Computed values

bare Cu(111), ordered monolayer of the phosphonic acid C11H26NO3P (R-PO(OH)2 → RPO3H* + ½ H2, R = 11-aminoundecyl), 5.21 molecules per nm², 2 per cell by rev-vdW-DF2 (remark: this kind of calculation missed its lab check; such tilts were far too large) → mean tilt angle θ of the tails relative to the surface normal 30 deg